When orthorhombic magnesium orthogermanate (Fddd, #70) is calculated with vdW-DF2, the directionally averaged hole effective mass (harmonic mean) is 1.558 mₑ.
We ran rev-vdW-DF2 on triclinic Se₃S (P1, #1) and found that its directionally averaged hole effective mass (harmonic mean) is 0.762 mₑ and its mixing enthalpy (reference states: Se and S, both in space group C2221) is 17.60 meV/atom.
We ran DFT (PBEsol) on Cs4BaCaCl4IBr3 (Amm2) (remark: doubtful) and found that its directionally averaged hole effective mass (harmonic mean) is 2.065 mₑ.
We ran DFT (PBEsol) on monoclinic AlFrPo₂ (C2/c, #15) and found that its directionally averaged hole effective mass (harmonic mean) is 0.607 mₑ, its Hill-averaged shear modulus GH is 5.37 GPa, its VRH-averaged elastic modulus E is 14.05 GPa, its Poisson's ratio (Hill) is 0.308 and its polycrystalline P-wave velocity is 1.721 km/s.
When monoclinic Cd₂Rb₂SSe₂ (C2/m, #12) is calculated with DFT (PBEsol) (remark: doubtful), the directionally averaged hole effective mass (harmonic mean) is 0.583 mₑ.
When tetragonal ordered In₀.₈Al₀.₂P₀.₂As₀.₈ (I4̄m2, #119) is calculated with r2SCAN+D3(BJ)-ATM, the directionally averaged hole effective mass (harmonic mean) is 0.123 mₑ.
We ran HSE06+D3(BJ) on triclinic ordered ZrIBr₀.₅Cl₀.₅ (P1, #1) and found that its directionally averaged hole effective mass (harmonic mean) is 0.947 mₑ and its ΔE_mix vs. Cm ZrICl and Cm ZrIBr is 2.349 meV/atom.
When monoclinic BiSc₂SbTe₆ (Cm, #8) is calculated with rev-vdW-DF2, the directionally averaged hole effective mass (harmonic mean) is 0.279 mₑ.
We ran r2SCAN+D3(BJ) on monoclinic hafnium disulphide (C2/m, #12) and found that its directionally averaged hole effective mass (harmonic mean) is 0.808 mₑ, its Hill-averaged shear modulus GH is 23.24 GPa, its VRH-averaged elastic modulus E is 57.89 GPa and its Poisson's ratio (Hill) is 0.245.
We ran rVV10 on monoclinic ScSbSe₂Te (Cm, #8) and found that its directionally averaged hole effective mass (harmonic mean) is 0.266 mₑ, its Hill-averaged shear modulus GH is 20.18 GPa, its VRH-averaged elastic modulus E is 50.72 GPa and its Poisson's ratio (Hill) is 0.257.
We ran r2SCAN+rVV10 on a 2D form of rhombohedral MoWTa₂O₁₁ (R3m, #160) (2 monolayers) (remark: doubtful) and found that its directionally averaged hole effective mass (harmonic mean) is 1.634 mₑ.
When a 2D form of monoclinic SnKFI₂ (P2₁/m, #11) (layer count 1) is calculated with rVV10, the directionally averaged hole effective mass (harmonic mean) is 0.672 mₑ.
We ran DFT (LDA) on a sheet of ZrSnSe4 (P21/m) (2 layers) and found that its directionally averaged hole effective mass (harmonic mean) is 0.293 mₑ.
When Al2GeTe (I-42d) is calculated with PBEsol+D3, the directionally averaged hole effective mass (harmonic mean) is 0.193 mₑ.
We ran OFR2 on monoclinic ScYC₃N₆ (Cm, #8) and found that its directionally averaged hole effective mass (harmonic mean) is 1.306 mₑ and its ΔE_mix vs. C2/m Y₂C₃N₆ and C2/m Sc₂C₃N₆ is 10.02 meV/atom.
We ran DFT (r2SCAN) on orthorhombic V₃K₂RbCl₁₈ (Imm2, #44) (remark: doubtful) and found that its directionally averaged hole effective mass (harmonic mean) is 1.584 mₑ.
When triclinic NbSe₂Cl₂ (P1̄, #2) is calculated with GLLB-SC, the directionally averaged hole effective mass (harmonic mean) is 2.764 mₑ.
We ran r2SCAN+D4 on Rb2Cd2OSe2 (C2/m) and found that its directionally averaged hole effective mass (harmonic mean) is 0.676 mₑ.
We ran TM on KNa2H3Cl6 (C2/m) (remark: doubtful) and found that its directionally averaged hole effective mass (harmonic mean) is 1.358 mₑ.
When monoclinic TiTl₂Cl₂Br₄ (C2/m, #12) is calculated with vdW-DF2 (remark: doubtful), the directionally averaged hole effective mass (harmonic mean) is 1.563 mₑ.
We ran DFT (PBEsol) on orthorhombic La₂Sr₂O₅ (Cmce, #64) (remark: doubtful) and found that its directionally averaged hole effective mass (harmonic mean) is 1.484 mₑ.
When Hf2Zr3S7Se3 (Cm) is calculated with rev-vdW-DF2, the directionally averaged hole effective mass (harmonic mean) is 0.315 mₑ.
When orthorhombic ordered Ga₀.₁₂₅Al₀.₈₇₅Sb₀.₅As₀.₅ (Pmm2, #25) is calculated with DFT (PBEsol), the directionally averaged hole effective mass (harmonic mean) is 0.165 mₑ and the ΔE_mix vs. Pmm2 GaAl₇As₈ and Pmm2 GaAl₇Sb₈ is 33.23 meV/atom.
We ran rVV10 on monoclinic CoI₃ (C2/m, #12) and found that its directionally averaged hole effective mass (harmonic mean) is 1.414 mₑ.
We ran DFT (r2SCAN) on monoclinic ordered CdS₀.₂Te₀.₆Se₀.₂ (Pm, #6) and found that its directionally averaged hole effective mass (harmonic mean) is 0.230 mₑ and its ΔE_mix vs. Cm Cd₅STe₄ and Cm Cd₅SSe₄ is 7.562 meV/atom.
When rhombohedral BiBa₂I (R3̄m, #166) is calculated with DFT (PBEsol), the directionally averaged hole effective mass (harmonic mean) is 0.451 mₑ, the Hill-averaged shear modulus GH is 12.02 GPa, the VRH-averaged elastic modulus E is 30.34 GPa, the C11 is 41.09 GPa and the C12 is 13.40 GPa.
We ran rVV10 on a 2D form of monoclinic MgSb₂F₈ (C2/m, #12) (2 monolayers) and found that its directionally averaged hole effective mass (harmonic mean) is 2.427 mₑ.
When a 2D form of orthorhombic titanium trisulfide (Cmcm, #63) (3 monolayers) is calculated with rVV10 (remark: doubtful: the gap is so narrow that the bands may be inverted), the directionally averaged hole effective mass (harmonic mean) is 0.515 mₑ.
We ran DFT (LDA) on Na2TeI6 (R-3) (remark: doubtful) and found that its directionally averaged hole effective mass (harmonic mean) is 1.490 mₑ.
When Bi3AsTe3 (P21/m) is calculated with MVS, the directionally averaged hole effective mass (harmonic mean) is 0.727 mₑ.
When rhombohedral ordered Hf₀.₂₅Zr₀.₇₅S₂ (R3̄m, #166) is calculated with r2SCAN+D3(BJ), the directionally averaged hole effective mass (harmonic mean) is 0.789 mₑ.
We ran DFT (PBEsol) on trigonal BaSbAsO₆ (P312, #149) (remark: doubtful) and found that its directionally averaged hole effective mass (harmonic mean) is 3.300 mₑ.